First-principles data

an extra O atom in amorphous W50Si20N30, in one cell, at the highest saddle of the easiest endless path, with nearby atoms W 1.90, W 2.00, W 2.08 Å away by DFT (r2SCAN) (remark: a learned potential made the glass) -> imaginary mode frequency of O, lowest of three, host atoms frozen 128 cm-1, vibrational wavenumber of O in the frozen host (intermediate of three modes) 562 cm-1, O vibrational frequency (frozen host, highest of three modes) 783 cm-1